Simulation summary

a-GaZnO (Ga:Zn = 1:1), Ga atom (with a share of the trapped electrons; neighbours O at 1.84, 1.97 and 1.98 Å; nearest metal Zn at 2.65 Å; 1.62 Å from the defect) at an O vacancy (charge 0; the missing O was bonded to 1 Ga and 3 Zn; nearest metals Zn at 1.6 Å, Ga at 1.6 Å, Zn at 1.8 Å, Ga at 3.0 Å and Zn at 3.0 Å)
functional: r2SCAN ΔSCF
remark: not checked against measurements; a learned potential made the glass
Ga 2p core-level binding energy shift relative to the Ga average in the defect-free film: -0.18 eV

thermal ALD of Ti5Si3 on Si/Ti-terminated Ti5Si3(0001) from TiCpCl3, then SiH3CH3, doses: 10 Pa for 2 s then 100 Pa for 10 s, with 5 s purges
functional: a mean-field microkinetic model on optB88-vdW//rev-vdW-DF2 (worse than guessing on published processes)
remark: this model missed its lab check; the model has no sink for the precursor's carbon, so any that stays limits growth; no growth of Ti5Si3, with solid SiC favoured; that may be false, as this functional puts deposition too far uphill
net growth per cycle (GPC) of Si at 300 °C: 0.00 atoms/nm²
net growth per cycle (GPC) of Ti at 300 °C: 0.00 atoms/nm²
net growth per cycle (GPC) of Si at 400 °C: 0.00 atoms/nm²
net growth per cycle (GPC) of Ti at 400 °C: 0.00 atoms/nm²

cubic Y2O3 (space group Ia-3), Hf on Y's site next to N on O's site, charge -1, spin 1/2, on the Y site with 6 O at a mean 2.28 Å, about C1 symmetry, nucleus: Hf with 1 N at 2.03 Å and 5 O at 2.09 to 2.35 Å, part of the defect, 3.58 Å from the atom with the most spin
functional: DD-PBE0 on HSE06 geometries
remark: hardly checked against measurements for such a metal; the isotropic part lacks core polarization
isotropic hyperfine coupling constant of ¹⁷⁷Hf: 10.3 MHz
¹⁷⁷Hf dipolar HFC A_dip (A∥ = A_iso + 2A_dip): -0.11 MHz

a-InGaZnO4 obtained at a quenching rate of 3 K ps⁻¹, Ga atom (bonded to 4 O; 2.64 Å from the defect) at interstitial H (charge -1; as H on metal; nearest metals Ga at 1.8 Å, In at 1.9 Å, Ga at 2.6 Å, In at 2.8 Å and Zn at 3.5 Å)
functional: r2SCAN meta-GGA
remark: such values missed their lab check; a learned potential made the glass; usually not the lowest form at this charge; includes a lasting rearrangement of the glass
⁷¹Ga NMR quadrupolar coupling parameter C_Q: -21.0 MHz
electric field gradient asymmetry parameter: 0.59

amorphous SnO2, one Ne atom, at one cell's lowest site, centred 2.35 Å from the nearest atom of the undisturbed glass, closest contact Ne to O 2.45 Å, at rest
functional: r2SCAN+rVV10
remark: a learned potential made the glass
Bader charge on Ne: -0.05 e
max. glass-atom displacement: 0.10 Å
glass-network distortion energy ΔE_dist: 0.08 eV

Co on the Ni site at the (101) twin boundary in MnP-type NiSi, solute coverage 0.99 atoms/nm²
functional: RPBE
remark: not checked against measurements; a lower structure may exist; the solute's site lies off the boundary plane
segregation energy at the most favourable site relative to the corresponding bulk NiSi site, negative if bound: 0.07 eV

(010) surface of fluorinated β-Ga2O3, 11.6 F atoms/nm², ligand transfer F* + AlCl(CH3)2 → CH3* + AlFCl(CH3), which hands CH3 to a top Ga atom (originally bonded to 3 F and 2 O; already with 1 CH3 in place of as many F), periodic surface cell, 1.37 nm² in area
functional: r2SCAN+rVV10
remark: not checked against measurements; the surface is metastable, as it has a lower form
lowest bound-state energy found, referenced to the separated reactants: -3.52 eV

second intermediate (Int2) for OH⁻ attack on SiH2(GeH3)-GeH3 (a cluster representing SiGe) leading to Si–Ge bond rupture in water, 4 further explicit waters, etchant at 1 mol/L, associative path; at this point: with the bond broken and a new group on the center
functional: B3LYP-D4/C-PCM
internuclear distance of the scissile Si–Ge bond to the leaving group: 4.239 Å
d(Si–O) of the new bond: 1.664 Å
∠(new ligand–central atom–leaving group): 45 degrees